Simulation summary

[r2SCAN molecular dynamics] TiN(100) with each replaced N exchanged for 3 F, 1.4 per nm², starting from the bare surface, recoil ejection of TiF from the surface, kick along the outward surface normal applied to TiF as a unit, 4 Ti-N and 1 Ti-F surface bonds, Ti 1.79 Å beneath the topmost atom, 0.71 nm² supercell, T = 0 K (remark: not checked against measurements): estimated outward kinetic energy E_k retained by TiF after ejection by a recoil of 8.397 eV = 0.51 eV, estimated outward kinetic energy E_k retained by TiF after ejection by a recoil of 10.31 eV = 2.46 eV
[r2SCAN meta-GGA] cubic W in Pm-3n, Zr solute (remark: this method missed its lab check on differences between solutes): activation energy for vacancy-mediated diffusion at equilibrium, referenced to the most stable site = 6.90 eV
[r2SCAN meta-GGA] amorphous In-Ga-Zn-O (In:Ga:Zn = 2:1:2), Zn atom (neighbours O at 1.90, 1.96 and 1.97 Å; H at 1.70 Å; nearest metal Zn at 2.66 Å; 1.7 Å from the defect) at an O vacancy with one H 2.3 Å away (charge -1; as H on metal; the missing O was bonded to 2 In and 1 Zn; the metals nearest to the vacant site are In at 1.6 Å, In at 1.8 Å, Zn at 2.3 Å, Zn at 2.8 Å and Zn at 3.3 Å) (remark: such values missed their lab check; a learned potential made the glass; metals trap two of the electrons, and in HSE06 such forms are almost never as stable as charge +1): electric quadrupole interaction constant C_Q(⁶⁷Zn) = -7.8 MHz, asymmetry parameter η of the electric field gradient tensor = 0.87
[r2SCAN meta-GGA] A-type La2O3, Al–Sr complex (AlLa–SrLa), defect charge of -1 (remark: such values missed their lab check): initial-state O 1s core-level shift ΔE_B with respect to the perfect crystal for the atom at 1.3 Å from the defect centre = -0.13 eV, initial-state O 1s core-level shift ΔE_B with respect to the perfect crystal for the atom at 1.7 Å from the defect centre = -0.15 eV, initial-state O 1s core-level shift (CLS) in binding energy vs. pristine bulk, mean over 2 atoms 2.9 Å from the defect centre = -0.01 eV, initial-state O 1s core-level shift (CLS) in binding energy vs. pristine bulk, mean over 2 atoms 3.0 Å from the defect centre = -0.24 eV, initial-state O 1s core-level shift (CLS) in binding energy vs. pristine bulk, mean over 2 atoms 3.4 Å from the defect centre = -0.17 eV, initial-state O 1s core-level binding energy shift relative to the pristine crystal, averaged over 2 atoms at 4.3 Å from the defect center (lower value of 2 inequivalent site types at that distance) = -0.41 eV
[r2SCAN-D4/SMD//B3LYP-D4 with no outer waters] the aqueous conversion of [Sn(NO3)2(H2O)2] (roughly pentagonal pyramidal, singlet, ligand bound by 4 O) to [Sn(NO3)2(H2O)3] (square pyramidal, singlet, ligand bound by 2 O), balanced by liquid water; ligand, in any protonation state: nitrate (remark: not checked against measurements): ΔG°(25 °C) = 8.8 kJ/mol
[HISS] N vacancy near the interface of SiO2 on Si3N4 (model 2), in a-Si3N4 6.3 Å from interface 2, at a site bound to 3 Si, Fermi energy at the a-Si3N4 valence-band edge, against the isolated N2 molecule (remark: one site in one model; its rebonding leaves an atom further out short of a bond; not checked against measurements): defect formation energy E_f for q = +3 = -1.20 eV
[optB88-vdW//rev-vdW-DF2] reaction Hf(MeCp)N* → HfN* + (MeCp)* on Hf/N-terminated HfN(100) (remark: the same calculation in rev-vdW-DF2 missed its lab check; DFT didn't follow the whole path): forward activation barrier from the adsorbed reactant = 0.97 eV
[r2SCAN+rVV10] polar orthorhombic Hf0.5Zr0.5O2 (space group 29) with cation-site Sr at 3.12% and compensating O vacancies on 1.56% of the O sublattice, (001) film with ε_xx = ε_yy = 0% in the film plane, one Zr16Hf15SrO63 SQS supercell, homogeneous reversal, former spacer layers carrying the polarization afterwards and former polar layers acting as spacers: average anion displacement during polarization switching, measured against the cations = 0.536 Å, effective charge of an anion over its travel = -1.96 e
[r2SCAN+rVV10+SOC] an adatom of Cl on free-standing monolayer SnO (remark: one charge is never the lowest in HSE06 (negative U); such values missed their lab check): (+/0) level relative to the valence band maximum = 1.41 eV, (+/0) level's depth below the conduction band minimum = 2.00 eV, charge-state transition energy E(+1/0) on the absolute vacuum scale = -4.45 eV, (0/−) level relative to the valence band maximum = 1.08 eV, (0/−) level's depth below the conduction band minimum = 2.33 eV, charge-state transition energy E(0/-1) on the absolute vacuum scale = -4.78 eV
[harmonic transition-state theory on RPBE//rev-vdW-DF2] reaction Ni(CH2CHCH2)(Cp)* → Ni(CH2CHCH)(Cp)* + H* on Ni-terminated δ-Ni2Si(100) (axes b < a < c) precovered with 3.8 Cl per nm², 1.05 nm² surface supercell (remark: the layer rearranges into a higher form than its reference, and a lower one may exist; the barrier may be too high, as the path starts above the reactants' lowest state; may be too fast, as any rise to the separated fragments isn't counted; the reactant is unbound in this method, so this means little): log10 of the forward rate coefficient in s⁻¹ at 200 °C = 12.8, log10 of the forward rate coefficient in s⁻¹ at 300 °C = 13.0, log10 of the forward rate coefficient in s⁻¹ at 400 °C = 13.1
[a mean-field microkinetic model on r2SCAN+rVV10//rev-vdW-DF2 (worse than guessing on published processes)] thermal ALD Pt on Pt(111), pulse sequence Pt(CH3)2(CO)2 → NH3 → H2, doses: 10 Pa for 2 s then 100 Pa for 10 s then 100 Pa for 10 s, with 5 s purges (remark: this model missed its lab check; the model has no sink for the precursor's carbon, so any that stays limits growth; saturation is unsure, as dense layers rebuild the surface; self-limited growth): net Pt growth per cycle at 100 °C = 7.1 atoms/nm², net Pt growth per cycle at 200 °C = 9.6 atoms/nm², net Pt growth per cycle at 300 °C = 7.1 atoms/nm², net Pt growth per cycle at 400 °C = 5.4 atoms/nm²
[RPBE on rescaled rev-vdW-DF2 geometries] In_Si defect 3.4 Å beneath the Si/Ti-terminated (210) surface of TiSi, b shortest, a longest axis (b < c < a) (remark: the same calculation in rev-vdW-DF2 missed its lab check on pure metals): substitution energy of In for Si (In referenced to gas-phase InH3 minus 3/2 H2, Si to solid Si) = 0.81 eV, seg. energy (ref. like site at depth 5.0 Å, negative favors this site) = 0.13 eV
[RPBE//r2SCAN+rVV10] F-bearing a-Al2O3 in a rearranged geometry after 1:2 exchange of O for F at 3.6 O sites/nm², surface unit cell of 1.11 nm² (remark: a rebuilt layer, which a real surface needn't reach; one patch of a glass that a learned potential made): ΔE_vac vs. the unmodified surface (referenced to the potential deep in the slab) = -0.24 eV
[r2SCAN meta-GGA] BN in F-43m, C on N's site next to O on N's site, charge +1, C1 but nearly Cs symmetry, atom: the defect's C, with 4 B as neighbours: maximum eigenvalue of the atom's 3×3 on-site Hessian block (all other atoms frozen) = 43.5 eV/Å², self-force constant along the middle principal axis with the rest of the lattice frozen = 34.4 eV/Å², smallest eigenvalue of the on-site force-constant matrix with all other atoms held fixed = 25.6 eV/Å²
[r2SCAN+rVV10] β-Si3N4(0001) with 6.0 NH2 and 6.0 NH per nm², band of the symmetric N-H stretch of NH2 bonded to Hf (the higher in wavenumber of 2 such; one mode per cell) at the reacting site before the step N-HfCl(NH2)2* + NH3 → N-Hf(NH2)3* + HCl (earlier: HfCl4 binds at N-H and loses Cl as HCl, then NH3 replaces the grafted group's Cl with NH2, releasing HCl (twice)), 1.5 nm² cell (remark: not checked against measurements): per-cell infrared absorption intensity for light polarized normal to the surface = 1.5 km/mol
[LAK on r2SCAN geometries] amorphous Ga-Zn oxide (Ga:Zn = 2:1), 48 Ga atoms, defect-free, quenched sample 6 (remark: such values missed their lab check; a learned potential made the glass): mean absolute ⁷¹Ga quadrupolar coupling constant C_Q over all sites = 16.4 MHz, mean absolute value of C_Q (eQV_zz/h) for ⁷¹Ga in the 39 GaO4 units = 17.1 MHz, mean absolute value of C_Q (eQV_zz/h) for ⁷¹Ga in the 8 GaO5 units = 12.8 MHz
[r2SCAN+rVV10] polar orthorhombic HfO2 (space group 29) with cation-site Al at 12.5% and compensating O vacancies on 3.12% of the O sublattice, (111) film with ε_xx = ε_yy = 0% in the film plane, one Hf28Al4O62 SQS supercell, homogeneous reversal, former spacer layers carrying the polarization afterwards and former polar layers acting as spacers (remark: not checked against measurements; a more distorted form of the stress-free polar phase is lower; another path to the same state is lower): energy barrier for polarization reversal = 28.5 meV per formula unit
[r2SCAN+rVV10 on r2SCAN geometries] interstitially incorporated Pt in amorphous Si3N4, Fermi energy at midgap (remark: not checked against measurements; a learned potential made the glass; the guest binds to a flaw of the glass in some cells): preferred charge state = 0.00 e
[r2SCAN ΔSCF on r2SCAN+rVV10 geometries] bare Cu(111), surface Cu atom (bonded to 9 Cu, and to N of the adsorbate; 0.3 Å above the adsorbate-free surface's top heavy atom; one of 2 alike) beside intact adsorbed Hf(NEtMe)4, coverage 0.67 per nm² (remark: its lab check passed, but had no case like this): binding energy of the Cu 2p3/2 photoemission line (zero at the Fermi level, calibrated using one measured line) = 932.57 eV, ΔBE(Cu 2p3/2) vs. the substrate peak = -0.24 eV, initial-state component of the Cu 2p3/2 binding energy shift with respect to the substrate line = -0.20 eV, final-state (screening) contribution to the Cu 2p3/2 binding energy shift from the substrate line = -0.04 eV
[r2SCAN meta-GGA] amorphous In-Ga-Zn oxide (In:Ga:Zn = 3:2:1), Ga atom (bonded to 5 O; to 4 O without the defect; 2.63 Å from the defect) at an O vacancy holding two H (charge +2; as one H on metal and a hydroxyl; the missing O was bonded to 3 In and 1 Ga; nearest metals In at 2.1 Å, In at 2.2 Å, Ga at 2.4 Å, In at 2.4 Å and Ga at 3.7 Å) (remark: such values missed their lab check; a learned potential made the glass; the sign means little, as η is near 1): ⁷¹Ga quadrupolar coupling constant C_Q = 9.5 MHz, asymmetry parameter η of the electric field gradient tensor = 0.93
[optB88-vdW//rev-vdW-DF2] reaction SiH3CH3* → CH3* + SiH3* on Si-terminated IrSi(011) (axes b < a < c) precovered with 5.1 F per nm², 1.57 nm² surface supercell (remark: the same calculation in rev-vdW-DF2 missed its lab check on clean surfaces' barriers; the barrier may be too high, as the path starts above the reactants' lowest state; the surface itself rearranges; the layer rearranges into a higher form than its reference, and a lower one may exist): reverse E_a relative to isolated adsorbed products = 3.51 eV, transition-state energy referenced to the vapor-phase reactant = 2.20 eV
[PBEsol ΔSCF on r2SCAN geometries] wurtzite AlN in P6_3mc, C–Zr complex (CN–ZrAl), charge 0, atom: C with 3 Al at 1.92 Å and 1 Zr at 2.04 Å, part of the defect (remark: such values missed their lab check): C 1s core-level shift with respect to C_N in the -1 charge state = 0.96 eV
[RPBE at r2SCAN's lattice] zinc-blende GaAs, B–Sn complex (BGa–SnGa), charge +1, Cs symmetry, local vibrational mode: the 3rd highest of 3: harmonic mode frequency ω (64-site supercell, Brillouin zone sampled at one point) = 489 1/cm
[r2SCAN+rVV10//rev-vdW-DF2] Al(CH3CH(CH2)CH3)3 adsorbed on Al/Sc-terminated Al3Sc(111) precovered with 3.4 N(CH3)2 per nm², 2.03 nm² surface supercell (remark: the same calculation in rev-vdW-DF2 missed its lab check on clean surfaces): surface binding energy of the adsorbate, E_b (negative if bound) = -0.48 eV
[ωB97M-V/C-PCM//B3LYP-D4] cleavage of the Ge-H bond of GeH2(GeH3)-H (a cluster model of germanium) by OH⁻ with N(CH3)4⁺ in aqueous solution, microsolvated by 3 additional H2O, c(preassociated etchant) = 1 mol/L, direct path without an adduct (remark: this method missed its lab check; the change with temperature is unreliable; rough, as its top isn't a saddle; ωB97M-V's barriers for Ge and SiGe are far above those from measured etch rates): log10 k (Eyring, per bond, k in s⁻¹, 80 °C, 1 M preassociated etchant) = -5.8
[HSE06 hybrid DFT] Ga on As's site near the interface of Al2O3 on cation-terminated In0.5Ga0.5As(001), 0.7 Å into the In0.5Ga0.5As from interface 2, the lower cation-terminated (001) face of In0.5Ga0.5As against Al2O3, at a site bonded to 2 Ga + 2 In, Fermi level at the VBM of In0.5Ga0.5As, against α-Ga and grey As (remark: one site in one model; its depth differs with its charge; a hybrid's energy for a metal is a doubtful reference; not checked against measurements): defect formation energy E_f for q = -1 = 2.41 eV, defect formation energy E_f for q = -2 = 3.15 eV
[r2SCAN molecular dynamics] rearranged form of amorphous HfO2 with F, then modified (added HF: 3.3 per nm²), recoil ejection of OH from the surface, 1.19 nm² cell, 0 K, one simulation of a 8.114 eV kick along the outward normal to the whole OH unit, which is anchored by 3 O-Hf bonds and whose O sits 3.07 Å below the top atom (remark: a learned potential made the glass): force on OH at 5.74 fs (positive back toward the surface) = 3.55 eV/Å, force on OH at 12.19 fs (positive back toward the surface) = 4.25 eV/Å, force on OH at 18.68 fs (positive back toward the surface) = 3.45 eV/Å, force on OH at 29.12 fs (positive back toward the surface) = 2.28 eV/Å, force on OH at 42.58 fs (positive back toward the surface) = 0.73 eV/Å, force on OH at 58.92 fs (positive back toward the surface) = 0.48 eV/Å
[TASK] regular Si atom (as a self-trapping site) near the interface of HfO2/nitrided SiO2 on Si(001), within the amorphous SiO2 layer, 2.3 Å from its boundary with the upper (001) face of Si (interface 1), bonded neighbors of the site: 4 O (remark: one site in one model; shallow levels aren't counted): stable defect charge state q from VBM to CBM of Si = 0.00 e
[r2SCAN meta-GGA] Ti2AlC in P63/mmc, V migration by the vacancy mechanism, starting from V on Al's site and a vacancy of Al, whose lowest pair has V moved to Ti's site (remark: this method missed its lab check; an upper bound; diffusion in real samples may be far faster): activation energy for diffusion including the vacancy formation energy relative to bulk aluminum = 3.89 eV
[LAK on r2SCAN geometries] amorphous In-Ga-Zn-O (In:Ga:Zn = 1:2:1), O atom (bonded to 2 In and 1 Ga at 1.82 to 2.09 Å), quenched, defect-free, sample ID 8 (remark: such values missed their lab check; a learned potential made the glass): oxygen-17 quadrupolar coupling C_Q = 4.82 MHz
[DFT (PBEsol)] wurtzite AlN alloyed with Fe at 8.33% of the cation sites, relaxed lattice parameters and positions (zero stress), one Al44Fe4N48 SQS, no configurational averaging (remark: the same calculation in r2SCAN+rVV10 missed its lab check; the gap is narrow, which makes responses unsure): electromechanical coupling coefficient k_t² = 6.6 %
[RPBE//r2SCAN+rVV10] Ge(111) with one H on each top Ge atom, etch step (*Ge)2GeBr2 + Br(g) → (*Ge)GeBr3 + *Ge• (Br• breaking the Ge-Ge back bond; once the site has reacted with 1 HBr), surface unit cell of 1.25 nm² (remark: not checked against measurements; its electronic state is in doubt; without the halogen atom's spin-orbit coupling): reaction energy with the separated reactants as the zero of energy = -1.21 eV